{"compound": "N vacancy near the Si3N4/GaN interface, polar faces of GaN", "system": "interface 2, GaN (000-1) (N face)/amorphous Si3N4, d = 5.3 Å into the Si3N4, site bonded to 3 Si atoms", "method": "hybrid DFT (HSE06)", "remark": "one site in one model; includes a wider rearrangement of the stack; the defect moves or rebonds away from this site; not converged with the cell's size; this method missed its lab check", "transition level above valence band of GaN (+3/+1) [eV]": 1.59, "transition level below conduction band of GaN (+3/+1) [eV]": 1.62, "transition level above valence band of amorphous Si3N4 (+3/+1) [eV]": 1.15, "transition level below conduction band of amorphous Si3N4 (+3/+1) [eV]": 3.30}
{"compound": "O vacancy near the SiO2/GaN interface, polar faces of GaN", "system": "interface 1, GaN (0001) (Ga face)/amorphous SiO2, d = 3.6 Å into the SiO2, site bonded to 2 Si atoms", "method": "TASK", "remark": "one site in one model; a nearby site is lower; a lower state of another sort isn't counted; not converged with the cell's size; the same calculation in HSE06 missed its lab check", "transition level above valence band of GaN (+2/0) [eV]": 1.99}